Compound	Space group	Case	Method	Result
Nb2WCo9	P4/mmm	-	r²SCAN	atomic volume 12 Å^3/atom
Ti₂CuAu	P4/mmm, no. 123	-	r²SCAN	absolute local spin moment on Ti including SOC 0.75 μB
Ba₂ZnNpS₅	Cmc2₁, no. 36	-	r2SCAN+rVV10	maximum spin moment within an atomic sphere 2.91 μB; relative energy of the lowest-lying non-altermagnetic spin structure (lowest altermagnet taken as zero) -0.4 meV per magnetic atom
Ag₂AlTeSe₄	P1, no. 1	-	r2SCAN+rVV10	bandgap calculated with spin–orbit coupling (SOC) 0.00 eV
NaBi₂US₆	R3, no. 146	-	r2SCAN+rVV10	local magnetic moment on U 1.20 μB
V2Ru3	I4/mmm	99Ru Mössbauer spectrum	r²SCAN	average isomer shift relative to Ru metal 0.00 mm/s
Y₃Ru₃Zn	Cmcm, no. 63	-	r²SCAN	reflectance (λ = 450 nm) 53 %; reflectance (λ = 550 nm) 56 %; reflectance (λ = 633 nm) 58 %; reflectance (λ = 650 nm) 58 %
SrRuF₆	R3̄m, no. 166	-	HSE06	calculated band-gap energy 2.5 eV